The (100) surface of Ca4PSbO (I4mm) (11.3 Å film) was studied in DFT-LDA, where its electron work function equals 2.64 eV.

Within DFT (PBEsol), the (0001) face of TaGe2 (P6_222) (9.0 Å thick film) is found to have an electron work function of 4.40 eV.